Computed values

[PET-OMat-S (machine-learned potential)] tetragonal TiNbBi in P4/nmm: volume = 20.1 Å³/atom
[rev-vdW-DF2] triclinic VSeSN3Cl2 in P-1: volume = 18.8 Å³/atom
[r²SCAN] monoclinic IrCo3 in C2/m: mean distance from the Co site to its 12 nearest neighbours = 2.570 Å
[GGA-PBEsol] triclinic Mo2VTe4 in P-1: volume = 21.4 Å³/atom
[GGA-PBEsol] monoclinic Au7In2Ga2 in C2/m, under an applied pressure of 15 GPa: longest distance from Au to its first shell of neighbours = 3.122 Å, change in volume = -13.93 %
[GGA-PBEsol] CaSn2S3 in P-3m1, at 4.5 GPa: median energy of the optical transitions = 3.093 eV
[LDA] hexagonal AsCl5 in P63/mmc (remark: without LO-TO splitting): highest zone-center phonon frequency = 397 cm-1
[HSE] orthorhombic CaLaIrZn in Amm2, -0.75% axial strain in the [001] direction: density of states within about 0.2 eV of the Fermi level = 0.513 states/eV per atom, mean Fermi velocity = 4.208 10⁵ m/s, energy relative to the unstrained cell = 0.225 meV/atom, uniaxial stress, positive in tension = -0.410 GPa